Computed values

Crystal	Space group	Functional	Remark	MgTiO3–MgZrO3 mixing energy (Pnma endmembers as reference) [meV per atom]
Mg2 O6 Ti1 Zr1	P21/c, no. 14	optPBE-vdW	doubtful: it includes the strain energy of another functional's geometry	12.86